Computed values

HSE06 on r2SCAN geometries run on low-density amorphous structure of InGaZnO4 at 5.53 grams per cubic centimetre, O atom (bonded to 1 Ga and 2 Zn; 3.92 Å from the defect) at an O vacancy holding two H (charge 0; as two H on metals; the missing O was bonded to 3 In and 1 Ga; nearest metals Ga at 1.9 Å, In at 2.3 Å, In at 2.4 Å, In at 2.8 Å and In at 3.6 Å) (remark: such values missed their lab check; a learned potential made the glass; includes a lasting rearrangement of the glass) finished: ¹⁷O QCC (C_Q) = 4.63 MHz